Computed values

optB88-vdW run on ZrWSe₄ (space group R3m), superlattice, 1/1 stacking finished: theoretical electronic band gap = 0.0 eV